Q: What does r2SCAN+rVV10//rev-vdW-DF2 give for the reaction HCOOH* → CHOH* + O* on Mo(110) precovered with 6.2 O per nm² (1.12 nm² cell) (remark: the same calculation in rev-vdW-DF2 missed its lab check on clean surfaces' barriers; the barrier may be too high, as the path starts above the reactants' lowest state)?
A: The reverse activation energy relative to the separately adsorbed products is 1.57 eV and the change in transition-state energy from the clean surface, with both energies relative to the gas is 0.49 eV.